First-principles data

DFT (r2SCAN) predicts that the point defect Mg_Au⁰ (next to 3 In and 6 Mg) in MgAuIn (No. 189) (27-atom cell) has a mean outward relaxation of the nearest neighbours around the defect of 0.124 Å and a largest displacement of a host atom of 0.351 Å.